Calculations on triclinic CsSb2S4 (P-1) with r²SCAN+rVV10 with independent particles and HSE06's gap, where absorption reaches 1 per μm (remark: by direct transitions alone, 0.51 eV above the indirect gap) yield a photon energy at which the absorption coefficient reaches 1 μm⁻¹ of 2.43 eV. Calculations on K2ZrV2O8 (P-3) with r²SCAN+U yield a net magnetic moment μ of 0.0 μB/atom. Calculations on the (210) surface of Pt2Ge3 (Pnma) with DFT-r2SCAN yield a work function Φ of 4.7 eV. Calculations on Tb4GeTe3 (Cmmm) with r²SCAN+rVV10 yield an average volume per atom of 28 Å³ per atom.